Task: estimate the r2SCAN+rVV10 result for Ba₂Cu₄O₅Br₂ in I4/m, #87.
Answer: D_calc 5.11 g/cm3, E_compound − E_competing phases 27 meV/atom and atomisation energy per atom 4.46 eV atom⁻¹

Q: What does r2SCAN+U give for Ca₂Ni₅O₈ in Immm, #71?
A: The D_calc is 5.33 g/cm3, the E_compound − E_competing phases is 266 meV/atom and the total DOS at the Fermi energy is 0.43 per eV per atom.

Task: estimate the r²SCAN result for Ca3La2N3 in I4/mmm.
Answer: D_calc 4.06 g/cm3, E_compound − E_competing phases 33 meV/atom and atomisation energy per atom 4.62 eV atom⁻¹

Q: What does r2SCAN+U+rVV10 give for CoSO₄ (cobalt sulfate) in Pnma, #62?
A: The D_calc is 3.82 g/cm3 and the E_compound − E_competing phases is -213 meV/atom.
Measurements on CoSO4 (Pnma) find a density of 3.71 g/cm³ (H0_9 type).